Calculations on Al2Ga4As5P (Cm) with GFN1-xTB (tight binding) yield a ΔH_mix relative to Ga2AlP3 (Cmc21) and Ga2AlAs3 (Cmc21) of -11.12 meV per atom.